Computed values

Compound & Symmetry & System & Theory & Remark & Smallest-magnitude principal value of the ⁴⁷Ti hyperfine tensor [MHz] & ⁴⁷Ti principal hyperfine coupling constant (intermediate in magnitude) [MHz] & Principal titanium-47 hyperfine parameter of greatest magnitude [MHz] & Core contribution to A$_{iso}$(⁴⁷Ti) [MHz] \\
\hline
rutile TiO$_{2}$ & No. 136 & substitutional rhenium on the titanium site, charge 0, spin 3/2, about D2h symmetry, nucleus: Ti with 6 O at 1.93 to 1.99 Å, 3.58 Å from the atom with the most spin, mean of 4 alike & HSE06 & hardly checked against measurements for such a metal; much of the isotropic part may be the PAW potential's error; the orbital term is left out, and may be large & 0.11 & -0.16 & -0.64 & 0.50 \\